First-principles data

Calculations on a V_O–2H complex in amorphous InGaZnO4 (quench rate 3 K/ps) with HSE06 (relaxed in HSE06) (remark: a learned potential made the glass; not checked against measurements; the RPA puts such levels lower in energy) yield a standard deviation over sites of the transition level (+2/0) of 0.18 eV and a standard deviation over sites of the transition level (+2/0, after any downhill hop at each charge) of 0.22 eV.